Computed values

Calculations on cubic Li2AgSb (110) on tetragonal SnO2 (100) with r2SCAN+rVV10 with HSE06 band edges yield a valence offset (film less substrate) of 3.82 eV and a conduction offset (film less substrate) of 1.63 eV.
Calculations on a film of rhombohedral RbLuO2 (10-14) on hexagonal WSe2 (0001), lattice match 2 with r2SCAN+rVV10 yield a work of separation of 0.356 J/m², a shortest distance across of 3.36 Å and an interface dipole of -0.694 eV.
With r2SCAN+rVV10, we obtain for F-43m CuI(110) on I-42d CuInS2(101) a work of separation of 0.559 J/m², a shortest distance across of 2.16 Å and an interface dipole of -0.0360 eV.
Calculations on a film of tetragonal LaCuOSe (102) on tetragonal BaTiO3 (100) with r2SCAN+rVV10 yield a work of separation of 1.49 J/m², a shortest distance across of 1.94 Å and an interface dipole of -0.603 eV.
Calculations on P4/nmm AgLaOS(001) on C2/m In2Ge2O7(110) with r2SCAN+rVV10 yield a work of separation of 0.994 J/m², a shortest distance across of 2.30 Å and an interface dipole of -1.00 eV.
Calculations on Fm-3m Al(111) on P-3m1 MgBe2N2(0001), fit 3 with r2SCAN+rVV10 yield a shortest distance across of 2.29 Å and an interface dipole of 1.84 eV.
With r2SCAN+rVV10, we obtain for PtS2 on HfNI a binding energy of 15.1 meV/Å², a spacing of 3.57 Å and an interface dipole of 0.141 eV.
With r2SCAN+rVV10, we obtain for a film of tetragonal Sn (110) on orthorhombic Cu3Sn (021) a work of separation of 1.48 J/m², a shortest distance across of 2.58 Å and a contact potential of 0.0309 eV.
With r2SCAN+rVV10, we obtain for zirconium tin carbide MAX phase a bulk modulus of 141 GPa.
With r2SCAN+rVV10, we obtain for a film of α-Al (100) on orthorhombic CuTe (001) a work of separation of 0.363 J/m², a shortest distance across of 2.89 Å and a contact potential of -0.405 eV.
Calculations on Fm-3m Al(111) on Pnma YAlO3(100) with r2SCAN+rVV10 with HSE06 band edges (remark: this method failed a lab check: a barrier's change between two metals on one substrate) yield an electron barrier of 2.63 eV and a hole barrier of 4.73 eV.
Calculations on a film of rhombohedral Ni3S2 (01-12) on cubic SrN2O6 (110), lattice match 2 with r2SCAN+rVV10 yield a shortest distance across of 1.88 Å and an interface dipole of 0.549 eV.
Calculations on a cubic TiIr3 (110)/perovskite LaRhO3 (100) Schottky contact with r2SCAN+rVV10 with HSE06 band edges (remark: this method failed a lab check: a barrier's change between two metals on one substrate) yield an electron barrier of 1.14 eV and a hole barrier of 1.00 eV.
With r2SCAN+rVV10, we obtain for a film of rhombohedral NaInSe2 (10-14) on tetragonal Cs2HgO2 (110) a work of separation of 0.430 J/m², a shortest distance across of 2.15 Å and an interface dipole of 1.63 eV.
Calculations on I-42d MgGeAs2(001) on P3121 BaZnO2(01-12) with r2SCAN+rVV10 with HSE06 band edges yield a valence offset (film less substrate) of 0.923 eV and a conduction offset (film less substrate) of -1.54 eV.
Calculations on cubic Ar (110) on columbite CaNb2O6 (100), lattice match 4 with r2SCAN+rVV10 with HSE06 band edges yield a valence offset (film less substrate) of -6.02 eV and a conduction offset (film less substrate) of -0.898 eV.
Calculations on monolayer PtSTe stacked on monolayer ZrNCl with r2SCAN+rVV10 with HSE06 band edges (remark: unreliable, as it has next to no gap; this method failed a lab check: barrier for holes) yield a hole barrier from the lower sheet into the upper of -2.32 eV.
Calculations on F-43m InSb(110) on Fm-3m SnTe(110) with r2SCAN+rVV10 yield a work of separation of 0.734 J/m², a shortest distance across of 2.93 Å and an interface dipole of -0.0506 eV.
With r2SCAN+rVV10 with HSE06 band edges, we obtain for monolayer MoSTe stacked on monolayer PtSTe (remark: this method failed a lab check: barrier for holes) a hole barrier from the lower sheet into the upper of -0.129 eV.
With HSE06 with r2SCAN's spin-orbit shift, we obtain for monolayer WS2 stacked on monolayer HgI2 a calculated lower sheet's gap of 2.56 eV and a calculated upper sheet's gap of 2.04 eV.
Calculations on amorphous SiO2/HfO2 with an oxide layer of 50% Ba and 50% Ta with r2SCAN (remark: a learned potential made the glass) yield a threshold shift of -0.731 V, an added thickness of 3.19 Å and an energy per cation from its crystalline oxide of -0.919 eV.
With r2SCAN, we obtain for Sc6SiSe5 (C2/m) a density of 4.67 g/cm³, an energy above competing phases of -7 meV/atom, a cohesive energy of 5.16 eV/atom and a states at Fermi level of 0.50 per eV per atom.
Calculations on P63/mmc InSe(0001) on R-3m RbDyS2(0001) with r2SCAN+rVV10 with HSE06 band edges (remark: 4f levels left out) yield a valence offset (film less substrate) of -1.26 eV and a conduction offset (film less substrate) of -3.28 eV.
With r2SCAN+rVV10 with HSE06 band edges, we obtain for zinc-blende BeTe (110) on tetragonal LaOBr (001) a valence offset (film less substrate) of 2.19 eV and a conduction offset (film less substrate) of -0.455 eV.